First-principles data

compound & space group & system & theory & remark & binding energy (positive if they attract) (Al_Hf(+1) + Zr_Hf(0) + h⁺ → Al_Hf–Zr_Hf(+2)) [eV] \\
\hline
o-HfO$_{2}$ & Pca2$_{1}$, #29 & Al-Zr pair (Al$_\text{Hf}$–Zr$_\text{Hf}$) & HSE06 hybrid DFT & the host may rearrange around Al_Hf–Zr_Hf(+2); the host may rearrange around Al_Hf(+1) & 0.07 \\